Calculated properties

At the HLE17 level, LaPdGe2Si in I4mm shows a density of states within about 0.2 eV of the Fermi energy of 0.360 states/eV per atom. At the HSE06 hybrid DFT level, Zn2CuMgSe4 in I-42m shows a density of states within about 0.2 eV of the Fermi energy of 0.537 states/eV per atom. According to DFT (PBEsol), a (001) surface slab of PtFe2 (about 11 Å thick, with Ni for the outermost Fe) has a density of states within about 0.2 eV of the Fermi energy of 0.891 states/eV per atom, a spin polarization P close to the Fermi level of -43.56 % and a highest spin moment of any atom of 2.808 μ_B. According to r2SCAN meta-GGA, the (101) surface of PtIn2 in I4/mcm (6.4 Å film) has a density of states within about 0.2 eV of the Fermi energy of 0.476 states/eV per atom. According to r2SCAN meta-GGA, the (11-20) surface plane of ordered ScSe0.5S0.5 in R3m (5.5 Å film) has a density of states within about 0.2 eV of the Fermi energy of 0.626 states/eV per atom. At the DFT (PBEsol) level, the (100) surface plane of IrBa2O3 in Immm (7.7 Å film) shows a density of states within about 0.2 eV of the Fermi energy of 0.954 states/eV per atom. At the r2SCAN-L level, the (100) surface of ScZr2In3 in Cmmm (13.2 Å film) shows a density of states within about 0.2 eV of the Fermi energy of 0.919 states/eV per atom. According to DFT (PBEsol), AlAgSr2 in P21/m has a density of states within about 0.2 eV of the Fermi energy of 0.759 states/eV per atom, a Hill shear modulus of 9.87 GPa, a Young's modulus (Voigt–Reuss–Hill average) of 26.68 GPa, a polycrystalline Poisson's ratio ν (Hill average) of 0.351, a longitudinal wave speed cL in a polycrystal of 3.248 km/s and a polycrystalline shear wave velocity of 1.556 km/s. At the WC level, the (11-20) surface plane of PtBa2 in R-3m (13.5 Å film) shows a density of states within about 0.2 eV of the Fermi energy of 0.625 states/eV per atom. According to DFT (PBEsol), a (11-20) film of TaTiSi2 (about 7 Å thick ({110} on the underlying cubic axes)) has a density of states within about 0.2 eV of the Fermi energy of 0.769 states/eV per atom. According to DFT (PBEsol), the (100) surface of Hf2TiNbN4 in I-4m2 (11.0 Å film) has a density of states within about 0.2 eV of the Fermi energy of 0.387 states/eV per atom. At the r2SCAN meta-GGA level, the (010) surface of Sc2Ni2Si in C2/c (10.0 Å film) shows a density of states within about 0.2 eV of the Fermi energy of 0.679 states/eV per atom. At the AM05 level, the (11-20) surface plane of AlTaN2 in P3m1 (4.7 Å film) shows a density of states within about 0.2 eV of the Fermi energy of 0.297 states/eV per atom. According to r2SCAN-L, the (110) surface of TaO in Pm-3m (9.9 Å film) has a density of states within about 0.2 eV of the Fermi energy of 0.550 states/eV per atom. At the HSE12s level, the (100) surface plane of Pd3Pt4Sb in I4/mmm (9.9 Å film) shows a density of states within about 0.2 eV of the Fermi energy of 0.662 states/eV per atom. According to DFT (PBEsol), the (10-11) surface plane of Zn2Pt3 in R-3m (7.3 Å film) has a density of states within about 0.2 eV of the Fermi energy of 0.604 states/eV per atom. According to HSE06 hybrid DFT, the (110) surface plane of TaSe4 in P4/mcc (12.5 Å film) has a density of states within about 0.2 eV of the Fermi energy of 0.170 states/eV per atom. According to r2SCAN+SOC, the (100) surface plane of CuBaGe3 in I4mm (6.8 Å film) (remark: doubtful) has a density of states within about 0.2 eV of the Fermi energy of 0.470 states/eV per atom. At the r2SCAN meta-GGA level, the (10-10) surface plane of Ag3RhCa4 in R-3m (5.8 Å film) shows a density of states within about 0.2 eV of the Fermi energy of 0.492 states/eV per atom. According to HSE06 hybrid DFT, the (010) surface of Sc2SbBi in Pbcm (7.2 Å film) has a density of states within about 0.2 eV of the Fermi energy of 0.065 states/eV per atom. At the DFT (PBEsol) level, Ni2TiHf2 in Immm shows a density of states within about 0.2 eV of the Fermi energy of 1.009 states/eV per atom, a Hill shear modulus of 35.96 GPa, a Young's modulus (Voigt–Reuss–Hill average) of 99.83 GPa, a polycrystalline Poisson's ratio ν (Hill average) of 0.388, a longitudinal wave speed cL in a polycrystal of 4.261 km/s and a polycrystalline shear wave velocity of 1.823 km/s. According to v2-sregTM, the (001) surface plane of Mo2Nb2TaSi10 in Fmmm (11.4 Å film) has a density of states within about 0.2 eV of the Fermi energy of 0.524 states/eV per atom. According to DFT-LDA, the (11-20) surface plane of AlTiN2 in R-3m (8.7 Å film) has a density of states within about 0.2 eV of the Fermi energy of 0.465 states/eV per atom. At the HSE06 hybrid DFT level, the (110) surface plane of BiPdMg2 in P4/mmm (9.3 Å film) (remark: doubtful) shows a density of states within about 0.2 eV of the Fermi energy of 0.404 states/eV per atom.